crystal & space group & case & method & magnetic moment [μB/atom] \\
\hline
Mn1 Ru4 Si3 & I4/mmm, tetragonal & - & PBEsol & 0.00 \\
Al1 Fe1 Rh2 & P4/mmm, tetragonal & up-up-down magnetic order & LDA & 0.36 \\
Cl4 Co1 Cu2 & I-42m, tetragonal & - & HSE06 & 0.43 \\
K2 Ni1 O4 Pb1 & P2/m, monoclinic & ferromagnetic & HSE06 & 0.25 \\